Compound	Space group	Case	Functional	Calculated lowest direct bandgap [eV]
PbZn3Se2Te2	Cm	-1.2% biaxial strain in the (010) plane	PBEsol	1.209